Calculated properties

HSE06 predicts that hexagonal Al<sub>3</sub>PtCo<sub>2</sub>Zr<sub>3</sub> in P-62m, no. 189 (remark: doubtful: it relaxed to a cell whose proportions differ from the given one's by over 8%) has a density of states within about 0.4 eV of the Fermi level of 0.264 states/eV per atom.
LDA gives the (010) surface plane of monoclinic Al<sub>2</sub>GaCa<sub>2</sub> in C2/m, no. 12 (4.5 Å film) (remark: doubtful: it includes the strain energy of another functional's geometry) a surface energy of 0.97 J/m².
SevenNet-l3i5+D3(BJ) (machine-learned potential) gives rhombohedral HgSnSe<sub>2</sub> in R3m, no. 160 (remark: without LO-TO splitting) a highest zone-center phonon frequency of 187 cm⁻¹.
WC gives cubic B<sub>4</sub>As<sub>3</sub>P in P-43m, no. 215 a hole mass (harmonic mean over directions) of 0.251 m_e and an energy of mixing from BP and BAs in the F-43m structure of 10.11 meV/atom.
MEAM (force field) predicts that MnFe3Ni in R3m has a volume of 11.8 Å³ per atom.
HSE06 gives the (010) surface of RbNa5As2 in Immm (13.4 Å film) an electron affinity of 2.28 eV.
r²SCAN gives the (11-20) surface of TiTa2Ru4Al in R-3m (8.7 Å film) a mean distance to the nearest neighbour of 2.587 Å, a distance between the film's outermost nuclei of 6.738 Å and a shortest distance between two atoms of 2.516 Å.
PBEsol gives the (110) surface plane of tetragonal Ni<sub>5</sub>Fe<sub>4</sub>Mn in P4/m, no. 83 (7.8 Å film) a work function of 4.27 eV.
r2SCAN+D3(BJ)-ATM predicts that Sb substituting for Si (site 2 of 2) in Ti2Si2MoC5 in R3m (1 in 8) has a density of states within about 0.4 eV of the Fermi level of 0.299 states/eV per atom.
r²SCAN predicts that a neutral gold vacancy (V<sub>Au</sub>) (site 3 of 3) in tetragonal Zn<sub>3</sub>AgAu<sub>4</sub>Sr<sub>2</sub> in P-4m2, no. 115 (30-atom cell, from the pure elements) has a formation energy of 1.01 eV.
r²SCAN predicts that a neutral scandium vacancy (V<sub>Sc</sub>) (site 2 of 5) in monoclinic AlSc<sub>5</sub>YN<sub>7</sub> in Cm, no. 8 (28-atom cell) (remark: doubtful: the moment doesn't fit the electron count, so bands are partly filled on this k-mesh) has a calculated widest gap near the Fermi level of 0.726 eV and a calculated gap between filled and empty levels of 0.000 eV.
LDA gives a freestanding sheet of HgI<sub>2</sub> an ionization potential of 6.56 eV.
LDA (VWN) gives LaY2B6 in R-3m (remark: doubtful: it includes the strain energy of another functional's geometry) an energy of mixing from YB2 and LaB2 in the P6/mmm structure of 52.19 meV/atom.
HISS gives the (010) surface plane of orthorhombic Al<sub>2</sub>Ni<sub>2</sub>CoTi in Cmmm, no. 65 (12.4 Å film) a density of states within about 0.2 eV of the Fermi level of 0.269 states/eV per atom.
r²SCAN gives monoclinic NbInO<sub>4</sub> a formation energy of -2.56 eV per atom.
r²SCAN gives monoclinic SnNi<sub>2</sub>Sr<sub>2</sub>Ge<sub>3</sub> in Cm, no. 8 a calculated band gap of 0.00 eV.
HSE06 gives Rb5CuBiSb in R3m a volume of 41.6 Å³ per atom.
vdW-DF-cx predicts that substitutional carbon on the nitrogen site (C<sub>N</sub>) (site 7 of 7) in rhombohedral Al<sub>3</sub>Ga<sub>4</sub>N<sub>7</sub> in R3m, no. 160 (14.3% C) (remark: doubtful) has a calculated widest gap near the Fermi level of 0.999 eV.
r²SCAN gives substitutional cadmium on the copper site (Cd<sub>Cu</sub>) (site 1 of 2) in monoclinic SnNiCu<sub>2</sub>O<sub>4</sub> in P2/m, no. 10 (1 in 8) (remark: doubtful: the moment doesn't fit the electron count, so bands are partly filled on this k-mesh) a net spin moment of the cell of 7.868 μB and a largest spin moment on one atom of 1.657 μB.
HSE06 gives a neutral sulfur vacancy (V<sub>S</sub>) (next to 1 Al, 2 Cr and 1 Mn) in rhombohedral AlCr<sub>3</sub>Mn<sub>2</sub>S<sub>8</sub> in R-3m, no. 166 (28-atom cell, from the pure elements) (remark: doubtful: it includes the strain energy of another functional's geometry) a formation energy of 3.63 eV.
HISS predicts that the (0001) surface plane of rhombohedral Ti<sub>12</sub>Zr<sub>6</sub>O in R-3m, no. 166 (9.6 Å film) (remark: doubtful: it includes the strain energy of another functional's geometry) has a surface energy of 2.34 J/m².
PBEsol predicts that the (001) surface plane of orthorhombic Gd<sub>2</sub>Te<sub>3</sub> in Pnma, no. 62 (11.6 Å film) has a net magnetic moment of 2.80 μB per atom.
LAK predicts that monoclinic Ga<sub>3</sub>InP<sub>3</sub>Sb in Pm, no. 6 has a calculated widest gap near the Fermi level of 0.529 eV and a calculated gap between filled and empty levels of 0.529 eV.
PBEsol gives the (100) surface of Nb2W3Mo6 in C2/m (14.2 Å film) a surface energy of 3.34 J/m².